First-principles data

According to HSE06, monoclinic Rb₄CuF₇ (C2/m) has a calculated energy gap of 2.27 eV.

At the r2SCAN+rVV10 level, Ca4LaTe5 (I4/mmm) shows a calculated energy gap of 0.00 eV.

At the HSE06 level, rhombohedral Rb₃Y₃TiSe₈ (R3̄m) shows a calculated energy gap of 1.77 eV.

According to HSE06, Ba3Fe2ZrO9 (P-3m1) has a calculated energy gap of 0.00 eV.

According to GW (G0W0 from r2SCAN), tetragonal calcium dioxide (I4/mmm) has a calculated energy gap of 6.42 eV.

At the HSE06 level, triclinic Na₄ReO₅ (P1̄) shows a calculated energy gap of 1.69 eV.

According to HSE06, Ag3(AsF6)I2 (C2/m) has a calculated energy gap of 2.82 eV.

According to GW (G0W0 from r2SCAN), monoclinic lanthanum pentaphosphide (P2₁/m) has a calculated energy gap of 0.61 eV.